First-principles data

orthorhombic perovskite BaTiO3 (-2.4% biaxial strain parallel to (100)) was studied in r2SCAN, where its E(ε) − E(0) equals 9.644 meV/atom and its average in-plane stress (tensile positive) equals -5.043 GPa. InGaO3 (space group #8) (-3% biaxial strain parallel to (100)) was studied in PBE, where its E(ε) − E(0) equals 12.21 meV/atom and its average in-plane stress (tensile positive) equals -5.059 GPa. Within SCAN, chalcopyrite CdGeAs2 (+0.75% biaxial strain parallel to (001)) is found to have an E(ε) − E(0) of 0.593 meV/atom and an average in-plane stress (tensile positive) of 0.604 GPa. Ti3Ta3Al2C4 (space group #156) (+0.5% biaxial strain parallel to (10-10)) was studied in MACE-MPA-0 (machine-learned potential), where its E(ε) − E(0) equals 0.811 meV/atom and its average in-plane stress (tensile positive) equals 2.010 GPa. Within rev-vdW-DF2, ordered Sn0.5Ge0.5Se0.25Te0.75 (space group #6) (+1% biaxial strain parallel to (001)) is found to have an E(ε) − E(0) of 1.201 meV/atom and an average in-plane stress (tensile positive) of 0.679 GPa. Cd5HgS2Se4 (space group P3m1) (+2.4% biaxial strain in the (0001) plane) was studied in PBE, where its E(ε) − E(0) equals 7.863 meV/atom and its average in-plane stress (tensile positive) equals 1.797 GPa. Ba3SrTa2O9 (space group #164) ((0001) in-plane biaxial strain of -4.5%, no out-of-plane cell relaxation) was studied in LDA, where its E(ε) − E(0) equals 69.06 meV/atom and its average in-plane stress (tensile positive) equals -17.86 GPa. ordered Ge0.5Si0.5O2 (space group #20) (uniaxially strained by +2% along [001]) was studied in PBE, where its E(ε) − E(0) equals 0.487 meV/atom and its uniaxial stress (+ tensile, − compressive) equals 0.829 GPa. 1T-HfS2 (space group #164) ((0001) in-plane biaxial strain of -1.5%, no out-of-plane cell relaxation) was studied in MACE-MPA-0+D3(BJ) (machine-learned potential), where its E(ε) − E(0) equals 5.891 meV/atom and its average in-plane stress (tensile positive) equals -3.015 GPa. wurtzite AlN (space group P63mc) (+1.6% biaxial strain in the (10-10) plane) was studied in LDA, where its E(ε) − E(0) equals 6.573 meV/atom and its average in-plane stress (tensile positive) equals 6.518 GPa. A sheet of In2TeSe (-3% biaxial strain in its plane) was studied in PBEsol, where its E(ε) − E(0) equals 14.30 meV/atom and its mean normal membrane stress (tension positive) equals -2.153 N/m. Within PET-OMat-S (machine-learned potential), trigonal Y2O2S ((11-20) in-plane biaxial strain of +2%, no out-of-plane cell relaxation) is found to have an E(ε) − E(0) of 10.47 meV/atom and an average in-plane stress (tensile positive) of 4.862 GPa. Within PET-OMAD-S (machine-learned potential), RuCu2Al6 (space group #139) ((001) in-plane biaxial strain of +3%, no out-of-plane cell relaxation) is found to have an E(ε) − E(0) of 18.44 meV/atom and an average in-plane stress (tensile positive) of 5.664 GPa. Within MACE-MPA-0 (machine-learned potential), Zr2Ta3C5 (space group #166) ((0001) in-plane biaxial strain of -3.6%, no out-of-plane cell relaxation) is found to have an E(ε) − E(0) of 80.11 meV/atom and an average in-plane stress (tensile positive) of -32.35 GPa. Within LDA, ideal β-cristobalite SiO2 (uniaxially strained by -1.2% along [111]) is found to have an E(ε) − E(0) of 1.575 meV/atom and a uniaxial stress (+ tensile, − compressive) of -2.434 GPa. Within MACE-MPA-0 (machine-learned potential), Li2NbSe2 (space group #115) (+1.6% biaxial strain parallel to (001)) (remark: doubtful: it relaxed to a cell whose proportions differ from the given one's by over 8%) is found to have an E(ε) − E(0) of 1.380 meV/atom and an average in-plane stress (tensile positive) of 0.655 GPa. Au4Zn (space group #166) (+1.2% biaxial strain parallel to (0001)) was studied in MACE-MPA-0 (machine-learned potential), where its E(ε) − E(0) equals 1.643 meV/atom and its average in-plane stress (tensile positive) equals 1.214 GPa. Within GFN1-xTB (tight binding), Ga3P2As (space group #156) (uniaxially strained by +2.25% along [0001]) is found to have an E(ε) − E(0) of 3.935 meV/atom and a uniaxial stress (+ tensile, − compressive) of 2.434 GPa. delafossite LaCuO2 (space group R-3m) (+0.75% biaxial strain in the (0001) plane) was studied in PBE, where its E(ε) − E(0) equals 1.060 meV/atom and its average in-plane stress (tensile positive) equals 1.198 GPa. Within rVV10, TaWS2Se2 (space group #156) (+0.75% biaxial strain parallel to (0001)) is found to have an E(ε) − E(0) of 1.577 meV/atom and an average in-plane stress (tensile positive) of 1.637 GPa. Ni2Cu3 (space group #12) (-1.5% biaxial strain parallel to (001)) was studied in PBEsol, where its E(ε) − E(0) equals 4.571 meV/atom and its average in-plane stress (tensile positive) equals -4.321 GPa. wurtzite CdSe (space group #186) (uniaxially strained by -2% along [0001]) was studied in PET-OMat-S (machine-learned potential), where its E(ε) − E(0) equals 2.115 meV/atom and its uniaxial stress (+ tensile, − compressive) equals -1.120 GPa. Within PBE, ordered Sn0.25Ge0.125Si0.625 (space group #8) (+2.4% [001] uniaxial strain, lateral dimensions fixed) is found to have an E(ε) − E(0) of 4.745 meV/atom and a uniaxial stress (+ tensile, − compressive) of 2.580 GPa. Within SevenNet-0 (machine-learned potential), Ga2AsBi (space group #115) (-2.25% biaxial strain parallel to (110)) is found to have an E(ε) − E(0) of 4.580 meV/atom and an average in-plane stress (tensile positive) of -1.199 GPa.